Computed values

clean Si(001)-2×1, band of the antisymmetric Si-H stretch of SiH2 bonded to two Ge (one mode per cell) at the reacting site after the step SiH2(g) → SiH2* (at the two atoms of one dimer (bare Ge and bare Ge)), 2.4 nm² cell by PBEsol (remark: not checked against measurements; the product may have lower forms; rough, from few k-points) → in-plane IR intensity per cell (x + y) 81 km/mol
SiO2(101) (α-cristobalite, 4.9 single silanols/nm²), band of the bend of CH bonded to two C and Hf (mixed with the C-C stretch of CH bonded to two C and Hf; the 3rd highest in wavenumber of 5 such; 2 modes per cell) at the reacting site after the step O-H* + Hf(MeCp)2Me(OMe) → O-Hf(MeCp)2(OMe)* + CH4, cell covering 1.6 square nanometres by PBEsol (remark: not checked against measurements; the product may have lower forms; rough, from few k-points) → in-plane IR intensity per cell (x + y) 8.0 km/mol